Computed values

Calculations on a (201)-oriented BaGa2Sb2 surface (space group Pnma, No. 62) (terminated by Sb over Ba and Ga, from the bulk band edges) with r2SCAN+rVV10 yield an electron affinity of 3.57 eV.
Calculations on a (100)-oriented cubic perovskite potassium nickel trifluoride surface (terminated by NiF2 over KF, from the bulk band edges) with HSE06 yield an electron affinity of 1.66 eV.